Simulation summary

compound	system	functional	remark	s-projected atomic spin population (PAW sphere) [electrons]	α minus β p-electron population in the atom's PAW sphere [electrons]	d-projected spin population within the atomic PAW sphere [electrons]
amorphous InGaZnO4 (cooled at 270 K/ps)	Zn atom (neighbours O at 1.92, 1.97 and 2.02 Å; nearest metal Zn at 2.79 Å; 2.13 Å from the defect) at an O vacancy (charge +1; the missing O was bonded to 1 In, 1 Ga and 2 Zn; nearest metals Ga at 1.8 Å, Zn at 2.1 Å, In at 2.3 Å, Zn at 2.7 Å and Ga at 3.5 Å)	LAK on r2SCAN geometries	a learned potential made the glass; it may ionize in a larger cell; this form is never the stable one in HSE06	0.029	0.032	0.007